Simulation summary

According to r2SCAN meta-GGA, Ca10ZnCdO12 [C2/m] has a mean distance from Zn to its 6 nearest neighbours of 2.307 Å and a mean distance from Cd to its 6 nearest neighbours of 2.394 Å.
At the GGA-PBEsol level, Mg2ZnCdW4O16 [C2] shows a mean distance from Zn to its 6 nearest neighbours of 2.124 Å and a mean distance from Cd to its 6 nearest neighbours of 2.233 Å.
According to GGA-PBEsol, SrHfZnCd3Sb4 [Pm] has a mean distance from Zn to its 6 nearest neighbours of 2.828 Å and a mean distance from Cd to its 6 nearest neighbours of 2.996 Å.